r2SCAN gives one impact of a neutral 25 eV He atom on bare W(100) surface (0 K slab, normal-incidence trajectory whose line lies 1.16 Å and 1.63 Å from two W atoms at the top) (remark: not checked against measurements; a longer run might end differently; one trajectory, not a mean) a lasting ΔE: relaxed slab with He and whatever it lost, at rest, minus pristine slab and free He of 5.71 eV.
r2SCAN+rVV10 on r2SCAN geometries gives one impact of a neutral 25 eV Br atom on monoclinic-phase HfO2(-111) without adsorbates (perpendicular impact, aimed 0.80 Å laterally from an O atom lying 1.2 Å beneath the top and 1.59 Å from a Hf atom 1.2 Å beneath the top, 0 K slab) (remark: not checked against measurements; one trajectory, not a mean) a lasting ΔE: relaxed slab with Br and whatever it lost, at rest, minus pristine slab and free Br of -1.06 eV.
r2SCAN+rVV10 on r2SCAN geometries gives one impact of a neutral 25 eV Ar atom on bare Si(100), with buckled dimers (p(2×2)) (incident at 30° from the normal, on a line that passes 0.69 Å from Si at the top and 1.27 Å from Si 1.4 Å below the top, slab at 0 K) (remark: not checked against measurements; not converged with the k-mesh; one trajectory, not a mean) an E(relaxed slab) + E(departed species at rest) − E(initial slab) − E(free projectile) of 3.01 eV.
r2SCAN gives one impact of a neutral 25 eV F atom on (100) face of TiN with no adsorbed species (normal incidence, impact parameter 1.08 Å to a topmost N and 1.12 Å to Ti at 0.2 Å below the top, T = 0 K) (remark: not checked against measurements; one trajectory, not a mean) a lasting ΔE: relaxed slab with F and whatever it lost, at rest, minus pristine slab and free F of -5.39 eV.